When cubic Sr₂Mg₆IrPt (Fm-3m) is calculated with DFT-r2SCAN, the absorption cross section per particle volume (C_abs/V) for a small sphere immersed in water, 400 to 700 nm is 17 μm²/μm³ and the absorption cross section per particle volume (C_abs/V) for a small sphere immersed in water, 700 to 1350 nm is 11 μm²/μm³.
We ran DFT-r2SCAN on BaMg9Pt2 (I41/amd) and found that its absorption cross section per particle volume (C_abs/V) for a small sphere immersed in water, 400 to 700 nm is 22 μm²/μm³ and its absorption cross section per particle volume (C_abs/V) for a small sphere immersed in water, 700 to 1350 nm is 4.0 μm²/μm³.
When orthorhombic Sc₄PtAu₃ (Pmm2) is calculated with DFT-r2SCAN, the absorption cross section per particle volume (C_abs/V) for a small sphere immersed in water, 400 to 700 nm is 23 μm²/μm³ and the absorption cross section per particle volume (C_abs/V) for a small sphere immersed in water, 700 to 1350 nm is 5.5 μm²/μm³.
We ran DFT-r2SCAN on rhombohedral Ag₄Te₃S₈ (R-3m) and found that its absorption cross section per particle volume (C_abs/V) for a small sphere immersed in water, 400 to 700 nm is 8.2 μm²/μm³ and its absorption cross section per particle volume (C_abs/V) for a small sphere immersed in water, 700 to 1350 nm is 2.2 μm²/μm³.
When hexagonal Ta₂Ni₃Al (P6₃/mmc) is calculated with DFT-r2SCAN, the absorption cross section per particle volume (C_abs/V) for a small sphere immersed in water, 400 to 700 nm is 13 μm²/μm³ and the absorption cross section per particle volume (C_abs/V) for a small sphere immersed in water, 700 to 1350 nm is 4.5 μm²/μm³.
When orthorhombic Ba₂SiS (Cmcm) is calculated with r²SCAN+rVV10, the absorption cross section per particle volume (C_abs/V) for a small sphere immersed in water, 400 to 700 nm is 13 μm²/μm³ and the absorption cross section per particle volume (C_abs/V) for a small sphere immersed in water, 700 to 1350 nm is 5.9 μm²/μm³.
When tetragonal HfCuSi (I4/mmm) is calculated with DFT-r2SCAN, the absorption cross section per particle volume (C_abs/V) for a small sphere immersed in water, 400 to 700 nm is 13 μm²/μm³ and the absorption cross section per particle volume (C_abs/V) for a small sphere immersed in water, 700 to 1350 nm is 7.0 μm²/μm³.
We ran DFT-r2SCAN on orthorhombic Zr₃SiN (Cmcm) and found that its absorption cross section per particle volume (C_abs/V) for a small sphere immersed in water, 400 to 700 nm is 16 μm²/μm³ and its absorption cross section per particle volume (C_abs/V) for a small sphere immersed in water, 700 to 1350 nm is 5.9 μm²/μm³.
We ran DFT-r2SCAN on LaAuCd (P-62m) and found that its absorption cross section per particle volume (C_abs/V) for a small sphere immersed in water, 400 to 700 nm is 23 μm²/μm³ and its absorption cross section per particle volume (C_abs/V) for a small sphere immersed in water, 700 to 1350 nm is 5.5 μm²/μm³.
We ran DFT-r2SCAN on tetragonal Mg₃Rh₂Ag (P4/mmm) and found that its absorption cross section per particle volume (C_abs/V) for a small sphere immersed in water, 400 to 700 nm is 24 μm²/μm³ and its absorption cross section per particle volume (C_abs/V) for a small sphere immersed in water, 700 to 1350 nm is 4.2 μm²/μm³.
We ran DFT-r2SCAN on orthorhombic LiPrSn₂ (Cmcm) and found that its absorption cross section per particle volume (C_abs/V) for a small sphere immersed in water, 400 to 700 nm is 14 μm²/μm³ and its absorption cross section per particle volume (C_abs/V) for a small sphere immersed in water, 700 to 1350 nm is 4.9 μm²/μm³.
We ran DFT-r2SCAN on Zn2Ga5Sn (Immm) and found that its absorption cross section per particle volume (C_abs/V) for a small sphere immersed in water, 400 to 700 nm is 3.6 μm²/μm³ and its absorption cross section per particle volume (C_abs/V) for a small sphere immersed in water, 700 to 1350 nm is 1.1 μm²/μm³.
When tetragonal Mg₃In₄Al (I4/mmm) is calculated with DFT-r2SCAN, the absorption cross section per particle volume (C_abs/V) for a small sphere immersed in water, 400 to 700 nm is 4.4 μm²/μm³ and the absorption cross section per particle volume (C_abs/V) for a small sphere immersed in water, 700 to 1350 nm is 1.4 μm²/μm³.
We ran r²SCAN+rVV10 on tetragonal SrCuTe₂Se₄ (I-42m) and found that its absorption cross section per particle volume (C_abs/V) for a small sphere immersed in water, 400 to 700 nm is 22 μm²/μm³ and its absorption cross section per particle volume (C_abs/V) for a small sphere immersed in water, 700 to 1350 nm is 7.6 μm²/μm³.
We ran DFT-r2SCAN on rhombohedral Li₈Hg₂In (R-3m) and found that its absorption cross section per particle volume (C_abs/V) for a small sphere immersed in water, 400 to 700 nm is 46 μm²/μm³ and its absorption cross section per particle volume (C_abs/V) for a small sphere immersed in water, 700 to 1350 nm is 2.0 μm²/μm³.
When tetragonal Mg₇Sn (I4/mmm) is calculated with DFT-r2SCAN, the absorption cross section per particle volume (C_abs/V) for a small sphere immersed in water, 400 to 700 nm is 7.5 μm²/μm³ and the absorption cross section per particle volume (C_abs/V) for a small sphere immersed in water, 700 to 1350 nm is 2.1 μm²/μm³.
We ran DFT-r2SCAN on Ti2Ni9Al (P4/mmm) and found that its absorption cross section per particle volume (C_abs/V) for a small sphere immersed in water, 400 to 700 nm is 9.4 μm²/μm³ and its absorption cross section per particle volume (C_abs/V) for a small sphere immersed in water, 700 to 1350 nm is 2.0 μm²/μm³.
When orthorhombic NiPdTe₃ (Cmc2₁) is calculated with DFT-r2SCAN, the absorption cross section per particle volume (C_abs/V) for a small sphere immersed in water, 400 to 700 nm is 21 μm²/μm³ and the absorption cross section per particle volume (C_abs/V) for a small sphere immersed in water, 700 to 1350 nm is 4.9 μm²/μm³.
We ran DFT-r2SCAN on Ca2Rh3Si (R-3m) and found that its absorption cross section per particle volume (C_abs/V) for a small sphere immersed in water, 400 to 700 nm is 18 μm²/μm³ and its absorption cross section per particle volume (C_abs/V) for a small sphere immersed in water, 700 to 1350 nm is 5.3 μm²/μm³.
When Ta2NiAs (Amm2) is calculated with DFT-r2SCAN, the absorption cross section per particle volume (C_abs/V) for a small sphere immersed in water, 400 to 700 nm is 11 μm²/μm³ and the absorption cross section per particle volume (C_abs/V) for a small sphere immersed in water, 700 to 1350 nm is 4.2 μm²/μm³.
We ran r²SCAN+rVV10 on hexagonal ordered Ta₀.₅Nb₀.₅Se₂ (P-6m2) and found that its absorption cross section per particle volume (C_abs/V) for a small sphere immersed in water, 400 to 700 nm is 6.3 μm²/μm³ and its absorption cross section per particle volume (C_abs/V) for a small sphere immersed in water, 700 to 1350 nm is 2.8 μm²/μm³.
When tetragonal MgPd₉Al₂ (P4/mmm) is calculated with DFT-r2SCAN, the absorption cross section per particle volume (C_abs/V) for a small sphere immersed in water, 400 to 700 nm is 15 μm²/μm³ and the absorption cross section per particle volume (C_abs/V) for a small sphere immersed in water, 700 to 1350 nm is 5.4 μm²/μm³.
We ran DFT-r2SCAN on hexagonal Hf₃Zr₃AlBi₂ (P-62m) and found that its absorption cross section per particle volume (C_abs/V) for a small sphere immersed in water, 400 to 700 nm is 14 μm²/μm³ and its absorption cross section per particle volume (C_abs/V) for a small sphere immersed in water, 700 to 1350 nm is 3.8 μm²/μm³.
We ran DFT-r2SCAN on tetragonal Mn₃Rh (I4/mmm) and found that its absorption cross section per particle volume (C_abs/V) for a small sphere immersed in water, 400 to 700 nm is 11 μm²/μm³ and its absorption cross section per particle volume (C_abs/V) for a small sphere immersed in water, 700 to 1350 nm is 3.5 μm²/μm³.